r2SCAN with spin–orbit coupling run on double perovskite Ba2InO6Ta, valence-band holes finished: Seebeck coefficient at 600 K (doping 1e+18 per cm³) = 827 μV/K, Seebeck coefficient at 600 K (doping 1e+19 per cm³) = 628 μV/K, Seebeck coefficient at 600 K (doping 1e+20 per cm³) = 430 μV/K, Seebeck coefficient at 600 K (doping 1e+21 per cm³) = 235 μV/K